Q: What does DFT-r2SCAN give for orthorhombic MgBeO₂ [Pmn2₁, No. 31]?
A: The calculated E_g (direct) is 5.30 eV.

Q: What does r²SCAN+rVV10 give for orthorhombic LaBiSnS₅ [Pnnm, No. 58]?
A: The calculated E_g (direct) is 0.36 eV.

Q: What does HSE06+D3 give for CoSnF7 [P21/c]?
A: The calculated E_g (direct) is 4.38 eV and the D_calc is 4.23 g/cm^3.

Task: estimate the DFT-HSE06 result for MgAlSiN3 [Cc].
Answer: calculated E_g (direct) 5.82 eV, D_calc 3.20 g/cm^3 and energy relative to competing phases 1 meV/atom

Q: What does DFT-r2SCAN give for orthorhombic AgScMoO₅ [Pnma, No. 62]?
A: The calculated E_g (direct) is 1.88 eV.

Task: estimate the r²SCAN+rVV10 result for monoclinic HfRuTaO₇ [P2₁/c, No. 14].
Answer: calculated E_g (direct) 0.79 eV

Q: What does DFT-HSE06 give for rhombohedral AlSi₄C₄N [R3m, No. 160]?
A: The calculated E_g (direct) is 4.20 eV.

Task: estimate the r²SCAN+rVV10 result for monoclinic GeNbO₄ [C2/m, No. 12].
Answer: calculated E_g (direct) 0.82 eV

Q: What does DFT-HSE06 give for hexagonal sodium iodide (NaI) [P6₃/mmc, No. 194]?
A: The calculated E_g (direct) is 4.61 eV.
In the lab, NaI (Fm-3m) shows a band gap of 5.9 eV.

Q: What does HSE06+D3 give for Tl2In2Se3 [P21/c]?
A: The calculated E_g (direct) is 1.47 eV, the calculated E_g^SOC is 0.90 eV, the D_calc is 7.26 g/cm^3 and the energy relative to competing phases is 33 meV/atom.

Task: estimate the DFT-HSE06 result for CuAl2PN4 [Pmn21].
Answer: calculated E_g (direct) 4.16 eV

Task: estimate the r²SCAN+U result for ZnNi2ZrO5 [P21/c].
Answer: calculated E_g (direct) 3.20 eV